Simulation summary

Compound; Space group; Method; Result
AcMg2Au; Cmcm, No. 63; DFT-r2SCAN; "first-neighbor distance r(Mg–Au) 2.82 angstrom; first-neighbor distance r(Ac–Au) 3.16 angstrom"
Sr2Mg12Ag5; R-3m; DFT-r2SCAN; "first-neighbor distance r(Mg–Ag) 2.83 angstrom; nearest-neighbour spacing d(Ag–Ag) 2.87 angstrom; first-neighbor distance r(Sr–Mg) 3.62 angstrom"
BaY2Ge3O10; P2_1/m, No. 11; DFT-r2SCAN; "first-neighbor distance r(Ge–O) 1.73 angstrom; first-neighbor distance r(Y–O) 2.22 angstrom; first-neighbor distance r(Ba–O) 2.69 angstrom"
Sr5Ca3Co6Fe2O24; P1, No. 1; r²SCAN+U; "first-neighbor distance r(Co–O) 1.78 angstrom; first-neighbor distance r(Fe–O) 1.84 angstrom; first-neighbor distance r(Ca–O) 2.35 angstrom; first-neighbor distance r(Sr–O) 2.45 angstrom"
Mg3Ga3Al; C2/m, No. 12; DFT-r2SCAN; "nearest-neighbour spacing d(Ga–Ga) 2.46 angstrom; first-neighbor distance r(Ga–Al) 2.52 angstrom; first-neighbor distance r(Mg–Ga) 2.80 angstrom"
Y2CuAu; P21/m; DFT-r2SCAN; "first-neighbor distance r(Cu–Au) 2.83 angstrom; first-neighbor distance r(Y–Cu) 2.95 angstrom; first-neighbor distance r(Y–Au) 2.97 angstrom"
Ac2Rh2I; P-6m2, No. 187; r²SCAN+rVV10; "nearest-neighbour spacing d(Rh–Rh) 2.53 angstrom; first-neighbor distance r(Ac–Rh) 3.18 angstrom; first-neighbor distance r(Ac–I) 3.67 angstrom"
Rb2NdPuTe4; P2/m, No. 10; r²SCAN+rVV10; "first-neighbor distance r(Pu–Te) 3.17 angstrom; first-neighbor distance r(Nd–Te) 3.18 angstrom; first-neighbor distance r(Rb–Te) 3.62 angstrom"